{"compound": "Co3Pt3Cu", "space_group": "Cm, no. 8", "system": "+6.75% shear strain between [001] and [010]", "method": "DFT (PBEsol)", "avg. NN distance r_NN [Å]": 2.507, "shortest Cu nearest-neighbour distance [Å]": 2.513, "largest Cu–ligand distance in the first coordination shell [Å]": 2.738}
{"compound": "Ge2MnSe4", "space_group": "C2/m", "system": "spins parallel", "method": "optB86b-vdW", "maximum local spin moment [μ_B]": 2.811}
{"compound": "Fe2Co2Cu5Au3", "space_group": "Cm, no. 8", "system": "-1% biaxial strain in the (001) plane", "method": "MACE-MPA-0 (machine-learned potential)", "average volume per atom [A^3/atom]": 13}
{"compound": "Ni3CuO", "space_group": "Pm-3m, no. 221", "method": "DFT (PBEsol)", "E_form [eV per atom]": -0.2}
{"compound": "IrSn2", "space_group": "Fm-3m, no. 225", "system": "-0.75% biaxial strain in the (110) plane", "method": "HSE12s", "theoretical band gap [eV]": 0.0, "experiment": "unstrained IrSn2 (Fm-3m): band gap 0 eV (a metal, no gap)"}
{"compound": "CrGaF6", "space_group": "R-3, no. 148", "method": "DFT (PBEsol)", "remark": "doubtful", "m_h* (harmonic average over directions) [mₑ]": 6.210}
{"compound": "Ba2AgPd3Zn4", "space_group": "C222, no. 21", "method": "rVV10", "theoretical band gap [eV]": 0.0}
{"compound": "MgAuSb", "space_group": "F-43m, no. 216", "system": "-2% biaxial strain in the (001) plane", "method": "r2SCAN meta-GGA", "average DOS within approximately ±0.2 eV of the Fermi level [states/eV per atom]": 0.130, "strain-induced change in total energy [meV atom⁻¹]": 5.365, "average in-plane stress (tensile positive) [GPa]": -1.874}
{"compound": "NbHfPt2Se8", "space_group": "C2/m, no. 12", "method": "r2SCAN+SOC", "average DOS within approximately ±0.4 eV of the Fermi level [states/eV per atom]": 0.273}
{"compound": "CsUCuSe3", "space_group": "Cmcm, no. 63", "method": "DFT (PBEsol)", "magnetic moment [μ_B/atom]": 0.3}
{"compound": "infinite-layer SrCuO2", "space_group": "P4/mmm, no. 123", "system": "-2.4% biaxial strain in the (100) plane", "method": "HSE06 hybrid DFT", "average volume per atom [A^3/atom]": 13}
{"compound": "SnO2", "space_group": "I-42d, no. 122", "method": "HSE06 hybrid DFT", "theoretical min. direct gap [eV]": 4.136, "Voigt–Reuss–Hill shear modulus [GPa]": 8.25, "E_VRH [GPa]": 21.16, "C11 [GPa]": 36.26, "C12 [GPa]": -0.21, "C13 [GPa]": 12.82, "experiment": "SnO2 (P42/mnm): shear modulus 98 GPa (polycrystal, 293 K), Young's modulus 263 GPa (298 K); SnO2 (tetragonal, P42/mnm): band gap 3.6 eV"}